- bare r-TiO2(110) (r = rutile), etch step HF(g) → F (on 1 Ti) + H (on 1 O) (HF splitting its H-F bond, starting over Ti and O), periodic surface cell, 1.15 nm² in area: RPBE//r²SCAN+rVV10 (remark: not checked against measurements; sensitive to the slab's thickness) reaction energy relative to the separated reactants -1.01 eV